DFT results

## non-crystalline SiO2 with 4.1 surface OH per nm², reaction O-H* + O-SiH2(NHtBu)* → (O)2SiH2* + tBuNH2 (later ligand exchange; following O-H* + SiH2(NHtBu)2 → O-SiH2(NHtBu)* + tBuNH2; the grafted Si is bonded to one O of the surface), in-plane supercell area 1.45 nm²
RPBE//r2SCAN+rVV10 results
remark: r2SCAN+rVV10 missed its lab check on barriers; may be largely strain; one patch of a glass that a learned potential made; the path ends above the lowest product, and the step's own rise may be far lower
energetic span δE, max(Ej − Ei) with state j after state i, desorption included: 0.68 eV